Simulation summary

With ωB97M-V/SMD//B3LYP-D4 with no outer waters, we obtain for the [Ce(C2H6O7P2)(H2O)7]2+ cation in aqueous media (tricapped trigonal prismatic, singlet, ligand bound by 2 phosphoryl O, protonated at alcohol O and phosphoryl O ×2; ligand, in any protonation state: 1-hydroxyethane-1,1-diphosphonate) a lowest Wiberg bond order from Ce to the ligand's phosphoryl O of 0.79, a highest Wiberg bond order from Ce to the ligand's phosphoryl O of 0.84, a minimum cerium–water Wiberg bond index of 0.34 and a largest Wiberg index between cerium and any aqua ligand of 0.41.